Simulation summary

2H-WTe₂, at 3 GPa; LAK; strong optical absorption onset E_onset at 10 μm⁻¹: 1.546 eV; spectral reflectance at 589 nm: 41.49 %; index of refraction n for 589 nm light: 4.332; k (589 nm): 1.089; index of refraction n for 193 nm light: 1.581; k (193 nm): 2.371
Pb3Cl2Br4 (P-3m1); rev-vdW-DF2 (remark: doubtful: it relaxed to a cell whose proportions differ from the given one's by over 8%); strong optical absorption onset E_onset at 10 μm⁻¹: 3.498 eV; spectral reflectance at 589 nm: 18.50 %; index of refraction n for 589 nm light: 2.510; k (589 nm): 0.000; index of refraction n for 193 nm light: 0.762; k (193 nm): 1.961